We ran r²SCAN+rVV10 on Cs1 I6 In2 Sc1 (#146) and found that its average Bader charge of Cs is 0.84 e, its average Bader charge of Sc is 1.80 e, its average Bader charge of In is 0.64 e and its average Bader charge of I is -0.65 e.

We ran r²SCAN+rVV10 on C8H4MnO4 (P2/c) and found that its elastic tensor component C44 is 13.6 GPa, its elastic tensor component C55 is 25.0 GPa, its elastic tensor component C66 is 16.8 GPa, its elastic tensor component C15 is 12.4 GPa, its elastic tensor component C25 is 5.1 GPa and its elastic tensor component C35 is 12.8 GPa.

We ran r²SCAN on Ni1 Zn5 Zr1 (#123) and found that its bulk modulus B_0 is 109 GPa.

When Cd1 F6 Ge1 Hg2 (#12) is calculated with r²SCAN+rVV10, the Cd-site V_zz is -8.49 ×10²¹ V/m², the (V_xx − V_yy)/V_zz at the Cd site is 0.11, the Ge-site V_zz is -6.25 ×10²¹ V/m², the (V_xx − V_yy)/V_zz at the Ge site is 0.04, the magnitude of the Ge quadrupole coupling constant is 29.6 MHz and the highest-frequency Ge NQR line is 4.93 MHz.